compound  space group  system  theory  remark  result
zincblende silicon carbide  -  migration of the B_C–V_C pair, path: the lowest for long-range travel, charge +1  HSE  not checked against measurements  migration energy 5.52 eV; migration volume (positive if pressure raises the barrier) 3.3 Å³; rate of change of the diffusion barrier with equibiaxial tensile strain in the (001) plane, lowest value over orientations -245 meV/%; strain derivative of the migration barrier for biaxial strain in the (001) plane (tensile positive), maximum over orientations 298 meV/%; lower limit over orientations of the slope of hopping barrier versus tensile strain, uniaxial loading along [110] -200 meV/%; (∂E_m/∂ε)_max over orientations, uniaxial stress along [110], tension positive 174 meV/%
zincblende SiGe  No. 216  diffusion of interstitial Ta, an ordered alloy, path: the lowest for long-range travel, charge +1  GGA-PBEsol  not checked against measurements  migration energy 2.10 eV; migration volume (positive if pressure raises the barrier) 15.0 Å³; rate of change of the diffusion barrier with equibiaxial tensile strain in the (001) plane, lowest value over orientations -110 meV/%; strain derivative of the migration barrier for biaxial strain in the (001) plane (tensile positive), maximum over orientations -86 meV/%; lower limit over orientations of the slope of hopping barrier versus tensile strain, uniaxial loading along [110] -83 meV/%; (∂E_m/∂ε)_max over orientations, uniaxial stress along [110], tension positive -22 meV/%
diffusion of the Si self-interstitial along the coincidence interface of tetragonal MoSi2(110) with Ru(0001)  -  7:19 surface cells in registry, relative rotation 4.2°, ruthenium strained by 1.6% and 1.3%  GGA-PBEsol  the same calculation in r2SCAN missed its lab check; an idealized interface; metastable, as the host can rebuild around the defect; the defect probably lies lower away from the interface  migration barrier along [-111] 1.05 eV; migration activation energy in-plane, at right angles to [-111] 1.05 eV; lowest-direction migration energy relative to bulk 0.64 eV; migration barrier in the easiest direction minus the bulk's, plus the segregation energy -2.74 eV
Rh adatom on the B20 RhSi(110) slab terminated by a layer of Si atoms  -  most stable termination, unreconstructed  RPBE  the same calculation in r2SCAN missed its lab check on pure metals' adatoms; a lower path may exist; uses lower magnetic states in which it wasn't relaxed  migration barrier across [001] 1.21 eV; E_a of diffusion ⊥ [001], formation energy included, stoichiometric crystal at 300 °C 2.18 eV
TiTaN2  No. 141  diffusion of interstitial Cu, ordered alloy  PBEsol on r2SCAN geometries  not checked against measurements  migration energy along [100] 0.78 eV; E_m (3D) 0.87 eV; highest saddle-point energy along the Cu diffusion path relative to bulk Cu 8.43 eV
wurtzite AlN  P63mc  C migration by the vacancy mechanism, path: the lowest for long-range travel within one plane, on N's site, paired with a vacancy of N, charge 0  r²SCAN  not checked against measurements  migration energy 4.98 eV
TiN  Fm-3m  Mn migration by the interstitial mechanism  r²SCAN  not checked against measurements  E_m (3D) 0.74 eV; highest saddle-point energy along the Mn diffusion path relative to bulk Mn 8.00 eV
hafnium nitride  No. 225  Na diffusion by exchange with a vacancy, substituting for Hf, as a complex with a vacant Hf site  optB86b-vdW on r2SCAN geometries  not checked against measurements; activation energies built on it missed their lab check  E_m (3D) 4.18 eV; highest transition-state energy among the impurity hops, referenced to the ground-state impurity–vacancy complex 2.55 eV
the Al vacancy on fcc Al(210)  -  ideal cut  r²SCAN  this method missed its lab check on pure metals' adatoms; this ideal face wouldn't be stable in equilibrium  migration barrier along [001] 0.64 eV; migration barrier across [001] 0.73 eV
MnP-type nickel monosilicide  No. 62  migration of the Zr_Ni–V_Ni pair, path: the lowest for long-range travel along one line  RPBE  not checked against measurements  migration energy 1.92 eV
CoSi2  Fm-3m  Sn migration by the interstitial mechanism  PBEsol on r2SCAN geometries  not checked against measurements  E_m (3D) 2.63 eV; highest saddle-point energy along the Sn diffusion path relative to bulk Sn 5.62 eV
NiAl  Pm-3m  In migration by the vacancy mechanism, on Al's site, paired with a vacancy of Al  optB86b-vdW on r2SCAN geometries  not checked against measurements; an upper bound; activation energies built on it missed their lab check  E_m (3D) 1.99 eV; highest transition-state energy among the impurity hops, referenced to the ground-state impurity–vacancy complex 1.52 eV
OsAl  No. 221  aluminum-on-osmium-site plus osmium monovacancy pair  RPBE  the same calculation in r2SCAN missed its lab check on diffusion in compounds; uses lower magnetic states in which it wasn't relaxed  migration energy 2.64 eV; sum of defect formation energy and migration barrier, stoichiometric crystal at 300 °C 4.84 eV; migration barrier E_m (reference: lowest metastable intermediate on the minimum-energy path) 2.51 eV
diffusion of the O vacancy along the (100) twin boundary in monoclinic HfO2  -  with charge +2  GGA-PBEsol  not checked against measurements; no finite-size charge correction  migration barrier along [010] 0.93 eV; migration barrier along [001] 0.77 eV; lowest-direction migration energy relative to bulk 0.00 eV
diffusion of the Ru vacancy in bulk CsCl-type RuAl  -  -  r²SCAN  not checked against measurements  E_m 2.11 eV
Al3Hf  No. 139  aluminum-on-hafnium-site plus hafnium monovacancy pair, Strukturbericht D0_22  r²SCAN  this method missed its lab check on diffusion in compounds; its lowest form is 2 × Hf vacancy plus Al interstitial  migration barrier perpendicular to the c axis 3.12 eV; E_a for diffusion in the a–b plane, formation energy included, stoichiometric material at 300 °C 7.31 eV; migration energy in the basal plane, referenced to the lowest-energy metastable state on the migration path 2.80 eV; migration energy E_m (∥ c) 4.78 eV; activation energy for diffusion along c (formation + migration), stoichiometric crystal at 300 °C 8.97 eV; E_m (∥ c) from the lowest metastable minimum on the path 4.46 eV